Simulation summary

compound; space group; system; functional; remark; result
AlN; -; interstitial N (N_i), charge +2, spin 1/2, about C1 symmetry, nucleus: N with 1 N at 1.19 Å and 2 Al at 1.95 to 1.99 Å, part of the defect, 1.19 Å from the atom with the most spin; r2SCAN on HSE06 geometries; in a test radical the isotropic part was over 25% off the all-electron value; "isotropic ¹⁴N hyperfine coupling a 7.64 MHz; axial ¹⁴N hyperfine coupling b (A∥ = a + 2b) 17.1 MHz"
β-Si3N4; P63/m; interstitial C atom (C_i), charge +1, spin 1/2, about C1 symmetry, nucleus: N with 3 Si at 1.71 to 1.73 Å, 2.77 Å from the atom with the most spin; DFT-HSE06; -; "isotropic ¹⁴N hyperfine coupling a 6.15 MHz; axial ¹⁴N hyperfine coupling b (A∥ = a + 2b) 1.24 MHz; quadrupole coupling eQVzz/h of ¹⁴N -2.10 MHz; field-gradient asymmetry η 0.18; net spin on the atom (in its Voronoi cell) 0.022 electrons; net s spin on the atom (in its PAW sphere) 0.002 electrons"
GaN; -; B–N complex (B_Ga–N_i), charge +1, spin 1, about Cs symmetry, nucleus: N with 4 Ga at 1.89 to 1.94 Å, 2.77 Å from the atom with the most spin; PBEsol on HSE06 geometries; -; "isotropic ¹⁴N hyperfine coupling a 4.93 MHz; axial ¹⁴N hyperfine coupling b (A∥ = a + 2b) 1.40 MHz; quadrupole coupling eQVzz/h of ¹⁴N 0.42 MHz; net spin on the atom (in its Voronoi cell) 0.054 electrons"
sinoite (Si2N2O); -; vacancy–H complex (V_O–H_i), charge -2, spin 1/2, about C1 symmetry, nucleus: N with 3 Si at 1.70 to 1.83 Å, 3.46 Å from the atom with the most spin; DD-PBE0 on HSE06 geometries; -; "isotropic ¹⁴N hyperfine coupling a 41.1 MHz; axial ¹⁴N hyperfine coupling b (A∥ = a + 2b) 1.82 MHz; quadrupole coupling eQVzz/h of ¹⁴N -2.15 MHz; net spin on the atom (in its Voronoi cell) 0.055 electrons"
h-BN; P63/mmc; C-on-B substitution (C_B), at the measured lattice, charge 0, spin 1/2, about C3v symmetry, nucleus: N with 3 B at 1.44 to 1.45 Å, 2.89 Å from the atom with the most spin, mean of 3 alike; r2SCAN on HSE06 geometries; in a test radical the isotropic part was over 25% off the all-electron value; "isotropic ¹⁴N hyperfine coupling a 0.41 MHz; axial ¹⁴N hyperfine coupling b (A∥ = a + 2b) 0.62 MHz"